GaMgO$_{4}$Sc (space group R3m) (uniaxial strain ε = +1.5% along [0001]) was studied in PBE, where its mean transverse strain equals -0.421 %.

Within rev-vdW-DF2, NbTe$_{4}$W (space group P$\bar{6}$m2) (uniaxial strain ε = +1% along [1$\bar{1}$00]) is found to have a mean transverse strain of -0.256 %.

α-GaLiO$_{2}$ (uniaxial strain ε = -1% along [0001]) was studied in PBEsol, where its mean transverse strain equals 0.108 %.

O$_{7}$Tl$_{4}$V$_{2}$ (space group P$\bar{3}$m1) (uniaxial strain ε = +2% along [1$\bar{1}$00]) was studied in PBE, where its mean transverse strain equals -0.652 %.